MACE-MPA-0+D3(BJ) (machine-learned potential) predicts that ordered BaSe₀.₇₅S₁.₂₅ [P1, no. 1] has a polycrystalline shear wave velocity of 1.575 km/s and an elastic-constant Debye temperature T_D of 168.7 K. PET-OMat-S (machine-learned potential) gives Cd₃Ir₃ThLa₂ [Amm2, no. 38] a polycrystalline shear wave velocity of 1.633 km/s and an elastic-constant Debye temperature T_D of 191.7 K. DFT-PBEsol gives InAgAu [F4̄3m, no. 216] (remark: doubtful) a polycrystalline shear wave velocity of 0.325 km/s and an elastic-constant Debye temperature T_D of 39.77 K. PET-OMat-S (machine-learned potential) gives MoSnV₂O₈ [Immm, no. 71] a polycrystalline shear wave velocity of 4.256 km/s and an elastic-constant Debye temperature T_D of 630.6 K. MACE-MPA-0 (machine-learned potential) predicts that W3ZrGeSi4 [Cm] has a polycrystalline shear wave velocity of 2.919 km/s and an elastic-constant Debye temperature T_D of 393.7 K. DFT-PBE predicts that Cu3Au-type Au₃Pd has a polycrystalline shear wave velocity of 1.173 km/s and an elastic-constant Debye temperature T_D of 153.6 K. PET-OMat-S (machine-learned potential) predicts that ordered Ta₁.₅Nb₁.₅CN₂ [Cm, no. 8] has a polycrystalline shear wave velocity of 3.895 km/s and an elastic-constant Debye temperature T_D of 565.7 K. MACE-MPA-0 (machine-learned potential) gives ordered K₀.₅Na₀.₅SbO₃ [R3, no. 146] a polycrystalline shear wave velocity of 2.606 km/s and an elastic-constant Debye temperature T_D of 349.0 K.